Q: What does r2SCAN give for magnesium in an interstitial position (Mg<sub>i</sub>) in tetragonal La<sub>2</sub>AgIn<sub>8</sub> in P4/mmm?
A: The Mg–host binding energy for a single guest atom is 0.22 eV, the single-Mg insertion potential is 0.11 V, the lattice volume expansion due to a single magnesium interstitial is 18.7 Å3 and the change in total magnetic moment of the cell on adding one Mg atom is 0.00 Bohr magnetons.

Task: estimate the r2SCAN+rVV10 result for the tetragonal Tm<sub>2</sub>PbTe (101) surface in I4<sub>1</sub>/amd.
Answer: work function φ 3.58 eV